With optB88-vdW//rev-vdW-DF2, we obtain for the reaction Al(CH3CH(CH2)CH3)2(Me-amd)* → Al(CH3CH(CH2)CH3)(Me-amd)* + CH3CH(CH2)CH3* on Al/Cu-terminated η2-CuAl(001) (axes b < c < a) (Me-amd: N,N'-dimethylacetamidinate) (remark: the same calculation in rev-vdW-DF2 missed its lab check) an activation barrier relative to the adsorbed reactant of 0.50 eV and an apparent activation barrier, referenced to the gas-phase reactant of -1.77 eV. With rev-vdW-DF2, we obtain for the surface reaction cyclo[C(CH<sub>2</sub>CH<sub>3</sub>)CH<sub>2</sub>CH<sub>2</sub>CH<sub>2</sub>CH]* → cyclo[C(CH<sub>2</sub>CH<sub>3</sub>)CH<sub>2</sub>CH<sub>2</sub>CHCH]* + H* over the Al-terminated (10-11) plane of Ni<sub>2</sub>Al<sub>3</sub> (remark: this method missed its lab check) an activation barrier relative to the adsorbed reactant of 0.97 eV and an apparent activation barrier, referenced to the gas-phase reactant of -0.60 eV. With rev-vdW-DF2, we obtain for the reaction Ru(EtCp)(dmpd)* → Ru(cyclo[C(CH2CH3)CCHCHCH])(dmpd)* + H* on Ru(10-15) precovered with 5.9 NH per nm² (1.69 nm² cell, dmpd: 2,4-dimethylpentadienyl) (remark: this method missed its lab check on clean surfaces' barriers; the layer rearranges into a higher form than its reference, and a lower one may exist; the search may have missed a lower arrangement of the layer) an activation barrier relative to the adsorbed reactant of 0.93 eV and an apparent activation barrier, referenced to the gas-phase reactant of -1.11 eV. Calculations on the splitting of SiBr<sub>2</sub>N(CH<sub>3</sub>)<sub>2</sub>* into N(CH<sub>3</sub>)<sub>2</sub>* and SiBr<sub>2</sub>* on the Mo<sub>5</sub>Si<sub>3</sub>(110) surface with silicon as the outermost layer with rev-vdW-DF2 (remark: this method missed its lab check) yield an activation barrier relative to the adsorbed reactant of 0.56 eV. Calculations on the reaction Ir(MeCp)(chd)* → Ir(cyclo[CH2CHCHCHCHCH])(MeCp)* + H* on Ir(211) precovered with 7.7 CO per nm² (1.82 nm² cell, chd: 1,3-cyclohexadiene) with optB88-vdW//rev-vdW-DF2 (remark: the same calculation in rev-vdW-DF2 missed its lab check on clean surfaces' barriers; an adsorbate's ring lies on the surface, and has nearly left its metal) yield an activation barrier relative to the adsorbed reactant of 0.07 eV. Calculations on the splitting of C<sub>2</sub>H<sub>5</sub>* into CH<sub>3</sub>* and CH<sub>2</sub>* on the NiAl(100) surface with aluminum as the outermost layer with optB88-vdW//rev-vdW-DF2 (remark: the same calculation in rev-vdW-DF2 missed its lab check) yield an activation barrier relative to the adsorbed reactant of 1.72 eV. Calculations on SiH<sub>3</sub>N(CH<sub>3</sub>)<sub>2</sub>* → SiH<sub>2</sub>N(CH<sub>3</sub>)<sub>2</sub>* + H* on NiSi<sub>2</sub>(111), Si-terminated, 3.5 N(CH<sub>3</sub>)<sub>2</sub> nm⁻² precoverage (cell cross-section 1.15 nm^2) with rev-vdW-DF2 (remark: this method missed its lab check on clean surfaces' barriers) yield an activation barrier relative to the adsorbed reactant of 0.84 eV and an apparent activation barrier, referenced to the gas-phase reactant of 0.37 eV. Calculations on the reaction Zr(C2H5)Cp2Cl* → ZrCp2Cl* + C2H5* on Al-terminated D023-ZrAl3(110) with rev-vdW-DF2 (remark: this method missed its lab check) yield an activation barrier relative to the adsorbed reactant of 0.30 eV. Calculations on the reaction Ti(Cp)* → Ti(cyclo[CCHCHCHCH])* + H* on Si/Ti-terminated Ti5Si3(0001) with RPBE//rev-vdW-DF2 yield an activation barrier relative to the adsorbed reactant of 1.09 eV. With optB88-vdW//rev-vdW-DF2, we obtain for the dissociation of adsorbed HCOOH into adsorbed HCOO and H on Mo(321) with 2.4 preadsorbed Cp ligands per nm² (cell cross-section 1.67 nm^2) (remark: the same calculation in rev-vdW-DF2 missed its lab check on clean surfaces' barriers; the layer has a lower arrangement that the search missed) an activation barrier relative to the adsorbed reactant of 0.34 eV and a reverse reaction barrier with respect to separately adsorbed products of 1.66 eV. With RPBE//rev-vdW-DF2, we obtain for Ti(N(CH<sub>3</sub>)<sub>2</sub>)4(ads) → Ti(N(CH<sub>3</sub>)<sub>2</sub>)3(ads) + N(CH<sub>3</sub>)<sub>2</sub>(ads) on C54-TiSi<sub>2</sub>(111) (Si termination) precovered with 13.2 H atoms per nm² (cell cross-section 1.82 nm^2) (remark: the surface itself rearranges; the layer rearranges into a lower form than its reference; the layer has a lower arrangement that the search missed; counts from the reactant's rearranged layer; the top may be too high, as its layer is in a higher form than the reactant's; the search may have missed a lower arrangement of the layer; may include a further rebuilding of the surface; the reactant is unbound in this method, so this means little) an activation barrier relative to the adsorbed reactant of 2.44 eV. With RPBE//rev-vdW-DF2, we obtain for HCl(ad) → Cl(ad) + H(ad) on the Si-terminated NbSi<sub>2</sub>(10-12) slab pre-dosed with 13.7 F per nm² (cell cross-section 1.53 nm^2) (remark: the surface itself rearranges; the layer rearranges into a higher form than its reference, and a lower one may exist; may include a further rebuilding of the surface) an activation barrier relative to the adsorbed reactant of 0.64 eV and a reverse reaction barrier with respect to separately adsorbed products of 0.96 eV. Calculations on the decomposition of Si<sub>3</sub>H<sub>8</sub>* to SiH<sub>3</sub>SiH<sub>2</sub>SiH<sub>2</sub>* + H* over silicon-terminated Mo<sub>3</sub>Si(110) with preadsorbed oxygen (17.0 atoms/nm²) (cell cross-section 1.35 nm^2) with RPBE//rev-vdW-DF2 (remark: the surface itself rearranges; the layer rearranges into a lower form than its reference; an adsorbed state may be short-lived; it may split as it lands; the layer has a lower arrangement that the search missed; counts from the reactant's rearranged layer; the top may be too high, as its layer is in a higher form than the reactant's; the search may have missed a lower arrangement of the layer; may include a further rebuilding of the surface; a lower path, on which other bonds change too, may exist; the reactant is unbound in this method, so this means little) yield an activation barrier relative to the adsorbed reactant of 1.42 eV. With r2SCAN+rVV10//rev-vdW-DF2, we obtain for *CoCl → *Co + *Cl on the mixed Co/Si-terminated CoSi<sub>2</sub>(110) surface (remark: the same calculation in rev-vdW-DF2 missed its lab check) an activation barrier relative to the adsorbed reactant of 0.11 eV. Calculations on the reaction Ni(Me-amd)* → Ni(CH3NC(CH3)NCH2)* + H* on Ni/Si-terminated NiSi(010) (axes b < a < c) (Me-amd: N,N'-dimethylacetamidinate) with r2SCAN+rVV10//rev-vdW-DF2 (remark: the same calculation in rev-vdW-DF2 missed its lab check) yield an activation barrier relative to the adsorbed reactant of 1.28 eV. With r2SCAN+rVV10//rev-vdW-DF2, we obtain for SiH<sub>3</sub>Cl* → SiH<sub>2</sub>Cl* + H* on a RuSi(110) slab (CsCl type, Ru/Si-terminated) with a preadsorbed O coverage of 13.4 nm⁻² (cell cross-section 0.97 nm^2) (remark: the same calculation in rev-vdW-DF2 missed its lab check on clean surfaces' barriers; the surface itself rearranges; the layer rearranges into a lower form than its reference; it may split as it lands; the layer has a lower arrangement that the search missed; counts from the reactant's rearranged layer; may include a further rebuilding of the surface) an activation barrier relative to the adsorbed reactant of 1.55 eV. With rev-vdW-DF2, we obtain for the reaction CH2C(CH2)NC* → CH2CCH2* + CN* on Ni-terminated δ-Ni2Si(100) (axes b < a < c) precovered with 8.6 SiCl per nm² (1.05 nm² cell) (remark: this method missed its lab check on clean surfaces' barriers; the layer has a lower arrangement that the search missed; the layer rearranges into a higher form than its reference, and a lower one may exist) an activation barrier relative to the adsorbed reactant of 1.42 eV. With RPBE//rev-vdW-DF2, we obtain for the reaction Ni(iPr-dad)2* → Ni(iPr-dad)* + iPr-dad* on Ni(111) (iPr-dad: 1,4-diisopropyl-1,4-diazabutadiene) (remark: the barrier may be far too high, as the path may not begin at the reactant's lowest pose; DFT didn't follow the whole path; the reactant is unbound in this method, so this means little) an activation barrier relative to the adsorbed reactant of 1.22 eV. With rev-vdW-DF2, we obtain for CHCHCHCC* dissociation into C<sub>2</sub>H<sub>2</sub>* and CHCC* on the Hf/N-terminated HfN(100) surface (remark: this method missed its lab check) an activation barrier relative to the adsorbed reactant of 1.20 eV. With rev-vdW-DF2, we obtain for the reaction Ta(CH<sub>3</sub>)<sub>3</sub>Cl<sub>2</sub>* → Ta(CH<sub>3</sub>)<sub>2</sub>Cl<sub>2</sub>* + CH<sub>3</sub>* on Al-terminated Al<sub>3</sub>Ta(110) precovered with 5.0 C<sub>2</sub>H<sub>5</sub> per nm² (cell cross-section 1.4 nm^2) (remark: this method missed its lab check on clean surfaces' barriers; the barrier may be too high, as the path starts above the reactants' lowest state; a lower path may have been missed; DFT didn't follow the whole path) an activation barrier relative to the adsorbed reactant of 1.54 eV and an apparent activation barrier, referenced to the gas-phase reactant of 1.12 eV. With optB88-vdW//rev-vdW-DF2, we obtain for the decomposition of adsorbed SiBrI<sub>2</sub> to adsorbed SiBrI and adsorbed I on silicon-terminated HfSi(210) (indexed with b < c < a) (remark: the same calculation in rev-vdW-DF2 missed its lab check) an activation barrier relative to the adsorbed reactant of 0.05 eV. Calculations on H elimination from adsorbed Si<sub>2</sub>H<sub>6</sub> to adsorbed SiH<sub>3</sub>SiH<sub>2</sub> on Si-terminated IrSi(011) (lattice axes b < a < c) carrying 7.6 preadsorbed Si/nm² (cell cross-section 1.57 nm^2) with r2SCAN+rVV10//rev-vdW-DF2 (remark: the same calculation in rev-vdW-DF2 missed its lab check on clean surfaces' barriers) yield an activation barrier relative to the adsorbed reactant of 0.13 eV, a reverse reaction barrier with respect to separately adsorbed products of 1.43 eV and an apparent activation barrier, referenced to the gas-phase reactant of -0.33 eV. With r2SCAN+rVV10//rev-vdW-DF2, we obtain for the Rh(100) surface reaction Cp → cyclo[CCHCHCHCH] + H (all species adsorbed) (remark: the same calculation in rev-vdW-DF2 missed its lab check) an activation barrier relative to the adsorbed reactant of 1.30 eV. Calculations on the RuF4–F bond-breaking step RuF5* → RuF4* + F* on Al-terminated RuAl(100) with 2.8 CH3CH(CH2)CH3 nm⁻² preadsorbed (1.07 nm² cell) with optB88-vdW//rev-vdW-DF2 (remark: the same calculation in rev-vdW-DF2 missed its lab check on clean surfaces' barriers; it may split as it lands) yield an activation barrier relative to the adsorbed reactant of 0.66 eV. Calculations on the reaction SiClOCH3* → CH3O* + SiCl* on Si-terminated ZrSi2(021) (axes c < a < b) with rev-vdW-DF2 (remark: this method missed its lab check; the barrier may be too low, as DFT didn't follow the whole path) yield an activation barrier relative to the adsorbed reactant of 0.54 eV. Calculations on the dissociation of adsorbed SiBr<sub>3</sub>Cl into adsorbed SiBr<sub>3</sub> and Cl on Mo/Si-terminated tetragonal MoSi<sub>2</sub>(110) with RPBE//rev-vdW-DF2 (remark: the barrier may be too low, as DFT didn't follow the whole path) yield an activation barrier relative to the adsorbed reactant of 0.36 eV and an apparent activation barrier, referenced to the gas-phase reactant of -0.56 eV.